Crystal, Symmetry, System, Theory, Remark, Result
"monoclinic Hf0.5Zr0.5O2, space group P21/c, doped with chromium (18.8% of cation sites) and containing 4.69% compensating oxygen vacancies", -, "zero pressure, one Hf13Zr13Cr6O61 SQS", LDA, not checked against measurements, energy relative to the polar Pca21 phase -28.1 meV per formula unit
polar orthorhombic (Pca21) ZrO2 with Ga on 3.12% of the cation sites and V on 3.12% of the cation sites, -, "stress-free, one quasi-random Zr30GaVO64 cell", PBEsol, -, mean static permittivity (at fixed strain) 30.2; static permittivity along the long axis a (at fixed strain) 26.0; static permittivity along b (at fixed strain) 31.7; static permittivity along the polar axis c (at fixed strain) 32.9
3C-SiC (F-43m) at a substitutional B doping level of 7.6×10²⁰/cm³ (1.56% of Si sites), -, "periodically repeated neutral dopants, lattice constants fixed at the undoped r2SCAN values, no SOC", LAK on r2SCAN geometries, not checked against measurements, "band velocity relative to the undoped band's (corrected for the array's band folding, at the Fermi surface) 0.96; spectral weight kept by the unfolded band (at the Fermi surface) 91 %; share of the band on B (at the Fermi surface) 1.5 %; share of the band on the replaced atom before doping (at the Fermi surface) 0.4 %"
amorphous In-Ga-Zn-O (In:Ga:Zn = 2:1:2), -, "O atom (bonded to 2 In and 1 Ga; 2.56 Å from the defect) at interstitial H (charge +1; as a hydroxyl; nearest metals In at 2.5 Å, In at 2.5 Å, In at 2.7 Å, Zn at 3.0 Å and In at 3.3 Å)", r2SCAN, such values missed their lab check; a learned potential made the glass, quadrupole coupling C_Q of ¹⁷O 5.29 MHz; field-gradient asymmetry η 0.23
Ti, P63/mmc, Ru on Ti's site at the I2 stacking fault on (0001), r2SCAN, not checked against measurements; a lower structure may be missing, "segregation energy (on the site nearest the fault plane, negative if bound) 0.006 eV; segregation energy (on the lowest site near the fault, negative if bound) -0.164 eV"
Ir(hfac)(CO)2* → Ir(hfac)(CO)* + CO* on Ir(111) at 23.0 B per nm² precoverage, -, "1.61 nm² cell, hfac: hexafluoroacetylacetonate", r2SCAN+rVV10//rev-vdW-DF2, "the same calculation in rev-vdW-DF2 missed its lab check on clean surfaces' barriers; the layer has a lower arrangement that the search missed; the surface itself rearranges; the layer rearranges into a higher form than its reference, and a lower one may exist; the search may have missed a lower arrangement of the layer", "energy of the transition state relative to the gas-phase reactant -3.25 eV; energy of the transition state less that on the clean surface, both relative to the gas 0.09 eV"
"elementary step SiH3Cl(ads) → SiH3(ads) + Cl(ads) on CsCl-structured RuSi(110) terminated by both Ru and Si, at PF3 precoverage of 3.1 nm⁻²", -, 0.97 nm² surface supercell, rev-vdW-DF2, "the barrier may be too high, as the path starts above the reactants' lowest state", Si-Cl distance in the transition state (breaking bond) 2.62 Å; magnitude of the transition state's imaginary frequency (rigid slab) 55 cm-1; net Bader charge on the adsorbate in the transition state -0.12 e; zero-point correction to the forward barrier 0.02 eV
"4H-SiC(0001), with one H on each top Si atom", -, "F atom (bonded to Si of the surface; one of 2 alike) of reacted ClF3 (split into ClF (with no bond to the surface) and 2 × F (on Si)), coverage 1.02 per nm²", HSE06 ΔSCF on r2SCAN+rVV10 geometries, other products may be lower, "core-level F 1s binding energy (from the vacuum level of the adsorbate-free surface, calibrated to one measured line) 690.69 eV"
amorphous HfO2 on single-layer WSe2, -, W atom (bonded to 1 F at 2.22 Å and 5 Se at 2.49 to 2.53 Å; bonded to the added F; 3.1 Å into the monolayer WSe2 from the other interface) at a Se vacancy with added 2 F (charge 0; 1.3 Å into the monolayer WSe2 from the interface) in a stack, r2SCAN ΔSCF on HSE06+D3(BJ) geometries, atoms' shifts narrowly missed their lab check; one small model of the interface, core-level W 4f binding-energy shift (relative to the mean line inside the monolayer WSe2 without the defect) 0.57 eV
"InGaZnO4 (amorphous, quench rate = 3 K/ps)", -, "O atom (bonded to 1 In, 1 Ga and 1 Zn; 3.00 Å from the defect) at an O vacancy holding one H (charge -1; as H on metal; the missing O was bonded to 1 In, 1 Ga and 2 Zn; nearest metals Zn at 1.3 Å, Ga at 1.9 Å, Zn at 1.9 Å, In at 2.6 Å and Ga at 3.2 Å)", r2SCAN, "such values missed their lab check; a learned potential made the glass; it may ionize in a larger cell; metals trap two of the electrons, and in HSE06 such forms are almost never as stable as charge +1", quadrupole coupling C_Q of ¹⁷O 3.74 MHz; field-gradient asymmetry η 0.30
"NH2/H-terminated AlN(10-10) (one NH2 on each top-layer Al, one H on each top-layer N)", -, "O atom (bonded to Mo; accepting an H bond from N; one of 2 alike) of intact adsorbed MoO2Cl2, adsorbed at an areal density of 1.08/nm²", HSE06 ΔSCF on r2SCAN+rVV10 geometries, "not checked against measurements; less sure, as electrons probably drifted into a level that the hole pulls down", core-level O 1s binding-energy shift (relative to O bonded to Mo in gaseous MoO2Cl2) -3.69 eV
"hydroxylated bixbyite In2O3(111), OH_br density = 3.4 nm⁻² (br = bridging)", -, "reaction O-SnMe3* + H2O → O-SnMe2(OH)* + CH4 (co-reactant's ligand exchange; following O-H* + SnMe4 → O-SnMe3* + CH4; the grafted Sn is bonded to one O of the surface), surface cell area 1.78 nm²", transition-state theory on HSE06-D3(BJ)//r2SCAN+rVV10, r2SCAN+rVV10 missed its lab check on barriers; a higher saddle may lie on the way; the barrier may be largely the molecule's release from another site, "log10 of the rate constant of crossing the barrier in s⁻¹ (from the adsorbed state, 400 °C) 0.0"
the reaction Al(CH3CH(CH2)CH3)3* → Al(CH3CH(CH2)CH3)2* + CH3CH(CH2)CH3* on Al-terminated NiAl(100), -, -, harmonic transition-state theory on RPBE//rev-vdW-DF2, "the reactant is unbound in this method, so this means little", log10 of the forward rate constant in s⁻¹ (200 °C) 12.9; log10 of the forward rate constant in s⁻¹ (300 °C) 12.9; log10 of the forward rate constant in s⁻¹ (400 °C) 12.9
InP (indium phosphide), -, "Bi substitutional on In, ground-state structure at each charge state q", DD-r2SCAN, -, transition level above valence band (+2/+1) 0.24 eV; pressure coefficient of the transition level's height above the valence band (+2/+1) 7 meV/GPa; pressure coefficient of the transition level's depth below the conduction band (+2/+1) 81 meV/GPa
amorphous HfO2 surface with 6.7 OH groups per nm², -, "band of the bend of OH bonded to two Hf (the highest in wavenumber of 5 such; one mode per cell) at the reacting site after the step O-H* + O-HfCl3* → (O)2HfCl2* + HCl (earlier: HfCl4 binds at O-H and loses Cl as HCl), 1.2 nm² supercell", PBEsol, "not checked against measurements; one small patch, and a learned potential made the glass; the product may have lower forms", "infrared intensity (per cell, field normal to the surface) 41 km/mol"
GaP (gallium phosphide), -, "S–S complex (S_{P}–S_{P}), charge +1, spin 1/2, about C2v symmetry, nucleus: P with 4 Ga at 2.32 to 2.36 Å, 6.0 Å from the atom with the most spin, mean of 2 alike", DD-PBE0 on HSE06 geometries, this charge is never the stable one, net spin on the atom (in its Voronoi cell) 0.017 electrons
amorphous In-Ga-Zn-O (In:Ga:Zn = 4:1:1), -, "O atom (bonded to 3 In and 1 Ga; 2.87 Å from the defect) at an O vacancy (charge +2; the missing O was bonded to 3 In and 1 Ga; nearest metals Ga at 2.3 Å, In at 2.6 Å, In at 2.6 Å, In at 2.6 Å and Zn at 2.7 Å)", r2SCAN, "not checked against measurements; a learned potential made the glass; without the cell's charged background, about 0.2 eV higher per unit of positive charge; with the core hole its sign may differ", initial-state O 1s binding-energy shift (relative to its element's mean in the defect-free film) 0.35 eV; initial-state O 1s binding-energy shift (relative to the same atom without the defect) 0.14 eV
interstitial Cu at the Σ5 (210)[001] symmetric tilt grain boundary in rock-salt TiN, -, "energetically preferred interstitial position, 0.80 nm² of boundary area per solute atom", r2SCAN, not checked against measurements, segregation energy from an interstitial site in bulk TiN (negative if bound) -6.92 eV
HfZrO4, Pc, "C on O's site next to Sc on Hf's site, polar orthorhombic phase, Hf and Zr in alternate (001) planes, charge +2, spin 1/2, on the O site with 1 Hf and 2 Zr at a mean 2.11 Å, about C1 symmetry, nucleus: Sc with 6 O at 2.04 to 2.17 Å and 1 C at 2.26 Å, part of the defect, 2.26 Å from the atom with the most spin", HSE06, transition-metal guests' couplings missed their lab check, isotropic ⁴⁵Sc hyperfine coupling a 10.6 MHz; axial ⁴⁵Sc hyperfine coupling b (A∥ = a + 2b) 13.3 MHz
diffusion of the pair of substitutional B and a vacancy on Si sites along the (114)[1-10] symmetric tilt grain boundary in C11b WSi2, -, -, PBEsol, not checked against measurements, "migration barrier (along [1-10]) 1.26 eV; migration barrier (along [22-1]) 2.63 eV; migration barrier in the easiest direction minus the bulk's 0.57 eV; migration barrier in the easiest direction minus the bulk's, plus the segregation energy -2.42 eV"
W2N (ditungsten nitride), I41/amd, -, PBEsol on rescaled r2SCAN geometries, not checked against measurements, bulk ballistic conductance per area at 300 K (along [010]) 0.917 ×10¹⁵ S/m²
VSi2, P6222, "S migration by the interstitial mechanism, on the way S takes a site of Si and pushes that atom out, in the fastest direction, within the (001) plane, under 1 bar each of H2S and H2, as if the solution stayed dilute and no compound formed", r2SCAN + harmonic transition-state theory, not checked against measurements; an unconverged hop may be higher; reaching this path from the most stable site may cost more, log10 of the permeability in atoms/(m s) (100 °C) -64.6; log10 of the permeability in atoms/(m s) (400 °C) -27.3; log10 of the permeability in atoms/(m s) (800 °C) -9.9
single silicon vacancy near the boundary between SiO2 and (110) Si0.75Ge0.25 epitaxially strained to Si, -, "6.5 Å from interface 2 on the Si0.75Ge0.25 side, at a site with 2 Ge and 2 Si nearest neighbours", HSE06, one site in one model; shallow levels aren't counted, stable charge with the Fermi level at the VBM of Si0.75Ge0.25 0.00 e; stable charge with the Fermi level at the CBM of Si0.75Ge0.25 -1 e
a Ge vacancy near the interface of HfO2 on Ge(001), -, "1.8 Å into the Ge from interface 1, the upper (001) face of Ge against HfO2, at a site bonded to 4 Ge, Fermi level at the VBM of Ge, against Ge", r2SCAN, one site in one model; the defect moves or rebonds away from this site; includes a wider rearrangement of the stack; not checked against measurements, formation energy (charge +4) -1.11 eV; formation energy (charge +3) -1.37 eV; formation energy (charge +2) -1.51 eV
RhO(CH2CHCHCH2) on Rh(100), -, -, r2SCAN+rVV10//rev-vdW-DF2, the same calculation in rev-vdW-DF2 missed its lab check, "formation energy (against Rh(s), CH4(g), H2O(g) and H2(g)) 3.39 eV"
α-cristobalite SiO2(101) surface with 4.9 single silanol groups/nm², -, "reaction La-O-H* + Ti(OMe)4 → La-O-Ti(OMe)3* + MeOH (next cycle's ligand exchange; following O-H* + LaCp3 → O-La(C5H5)2* + CpH and then O-La(C5H5)2* + H2O → O-La(C5H5)(OH)* + CpH and then O-La(C5H5)(OH)* + H2O → O-La(OH)2* + CpH; the grafted La is bonded to two O and two OH of the surface), 1.63 nm² surface cell", r2SCAN+rVV10, the starting surface has a lower form, zero-point correction to the activation barrier (from the adsorbed state) -0.08 eV; zero-point correction to the transition-state energy (relative to the separated reactants) -0.02 eV; zero-point correction to the adsorption energy before reaction 0.05 eV; zero-point correction to the reaction energy (from the separated reactants to the separated products) 0.04 eV
short-circuited Ru(0001)/Pca2_1-ZrO2(001)/Ru(0001) heterostructure, -, "hcp ruthenium constrained to the film's in-plane cell, film 8 cationic layers thick, one domain, sharp interfaces, polarization defined against the cubic fluorite parent", TASK on r2SCAN+rVV10 geometries, the same calculation in r2SCAN+rVV10 missed its lab check; the electrode is strained by up to 5.5%; includes any change in the interface's bonding, change in the electron barrier on polarization switching (pointing away from the electrode minus toward it) -0.53 eV
an extra Ru atom in amorphous WO3, -, "charge +1, Fermi level at mid-gap, mean over cells' lowest sites", r2SCAN, not checked against measurements; a learned potential made the glass; the glass settled further in some cells; charge or spin leaves the guest in some cells, solution energy (against bulk Ru) 0.07 eV; solution energy (against a free Ru atom) -6.20 eV
SiON wet-etch step in which H3PO4 and H3O⁺ jointly cleave the Si-N bond of the model cluster Si(OSiH3)3-NHSiH3 in water, -, "3 more waters included explicitly, 1 mol dm⁻³ etchant with its components already associated, proceeds associatively", ωB97M-V/C-PCM//B3LYP-D4, this method missed its lab check; the change with temperature is unreliable; ωB97M-V's Si-N barriers are far below those from measured etch rates, "log10 of the Eyring rate per bond in s⁻¹ (80 °C, 1 mol/L of preassociated etchant) 5.5; log10 of the Eyring rate per bond in s⁻¹ (160 °C, 1 mol/L of preassociated etchant) 4.8"
"wurtzite AlN doped with O (6.25% of anion sites), charge-compensated by cation vacancies (2.08% of cation sites)", -, "(0001) film at 0% biaxial strain, Al47N45O3 cell, uniform polarization reversal through the layered hexagonal structure", PBEsol, not checked against measurements, "switching barrier 365.5 meV per formula unit; energy of the reversed state relative to the start, with the dopants left in place 0.0 meV per formula unit"
hexagonal lanthana, -, "Ge–F complex (Ge_{La}–F_{O}), charge +1, spin 1/2, on the O site with 6 La at a mean 2.73 Å, about Cs symmetry, nucleus: O with 1 Ge at 1.93 Å and 3 La at 2.50 to 2.58 Å, 1.93 Å from the atom with the most spin", HSE06, this charge is never the stable one, principal ¹⁷O hyperfine value (smallest in size) -82.7 MHz; principal ¹⁷O hyperfine value (middle in size) -83.2 MHz; principal ¹⁷O hyperfine value (largest in size) -143 MHz; core-polarization part of the isotropic ¹⁷O hyperfine coupling 15.8 MHz
GaAs (gallium arsenide), -, "H–Ga complex (H_{i}–Ga_{As}), charge 0, spin 1/2, about Cs symmetry, nucleus: Ga with 3 As at 2.43 to 2.45 Å, 1 Ga at 2.57 Å and 1 H at 2.74 Å, 2.57 Å from the atom with the most spin", HSE06, -, net spin on the atom (in its Voronoi cell) 0.211 electrons; net s spin on the atom (in its PAW sphere) 0.024 electrons; net p spin on the atom (in its PAW sphere) 0.164 electrons; net d spin on the atom (in its PAW sphere) 0.014 electrons